Computed values

formula & space group & functional & remark & total magnetic moment per atom [μB/atom] \\
\hline
ScVC (scandium vanadium carbide) & C2/m & r²SCAN & - & 0.00 \\
Hf$_{10}$Ge$_{4}$Si$_{8}$SbTe & Pmm2 & r²SCAN & - & 0.00 \\
InP2O2N3 & P21/c & r²SCAN & - & 0.00 \\
TaMo$_{2}$C$_{3}$ (tantalum molybdenum carbide) & P-62m & r²SCAN & - & 0.00 \\
Rb$_{11}$SbTe$_{4}$ & I4/m & r²SCAN+rVV10 & - & 0.00 \\
LaEuN3 & Cmcm & r²SCAN & - & 1.14 \\
Ni$_{3}$SiP$_{12}$ & R-3 & r²SCAN & - & 0.00 \\
Ti$_{2}$MoSi$_{2}$ (titanium molybdenum silicide) & P4/mbm & r²SCAN & - & 0.00 \\
Mg$_{2}$Hf$_{5}$O$_{12}$ (magnesium hafnium oxide) & P-1 & HSE06 & - & 0.00 \\
Ac2SiO4Te & Pbcm & r²SCAN+rVV10 & - & 0.00 \\
Sc-Zr-Cu compound ScZr$_{2}$Cu$_{2}$ & I4/mmm & PBEsol & - & 0.00 \\
Y$_{2}$CoSiI$_{2}$ & R3m & r²SCAN & the magnetic order is undecided & 0.09 \\
BiGaTeO$_{6}$ & P-31c & r²SCAN & - & 0.00 \\
Th$_{5}$N$_{4}$H$_{8}$ & C2/c & r²SCAN & - & 0.00 \\
Sr$_{3}$Al$_{2}$N$_{4}$ (strontium aluminum nitride) & Pnna & r²SCAN+rVV10 & - & 0.00 \\
BaHg$_{2}$S$_{3}$ (barium mercury sulfide) & C2 & r²SCAN+rVV10 & - & 0.00 \\
CsKNaTlF$_{6}$ & P-1 & HSEsol & - & 0.00 \\
CaYPt4Si4 & P4mm & r²SCAN & - & 0.00 \\
Hf$_{2}$VMoSi$_{2}$ (hafnium vanadium molybdenum silicide) & P-4m2 & r²SCAN & the magnetic order is undecided & 0.00 \\
Co2Sn13 & P-1 & r²SCAN & - & 0.00 \\
w-BN & - & r²SCAN & - & 0.00 \\
Ti4NiCd4 & I4/mmm & r²SCAN & the magnetic order is undecided & 0.00 \\
KNdCuWO6 & P21 & HSE06 & 4f moments left out & 0.00 \\
Y-Rh-In compound YRh$_{2}$In & Fm-3m & r²SCAN & - & 0.00 \\
Ti$_{15}$S$_{28}$ (titanium sulfide) & P312 & r²SCAN+D4 & - & 0.00 \\
RbScO$_{2}$ (rubidium scandium oxide) & R-3m & r²SCAN & - & 0.00 \\
RuIrSbTeS$_{2}$ & P2$_{1}$ & r²SCAN+rVV10 & - & 0.00 \\
FeCo2Ni & P4/mmm & r²SCAN & - & 1.77 \\
Au$_{2}$AsP$_{2}$ & C2/m & r²SCAN & - & 0.00 \\
PrNiAs$_{2}$ (praseodymium nickel arsenide) & P2$_{1}$/m & r²SCAN & 4f moments left out & 0.00 \\
Ca3MgTe4 & R-3m & r²SCAN+rVV10 & - & 0.00 \\
Sc8As4S3 & C2/m & r²SCAN & - & 0.00 \\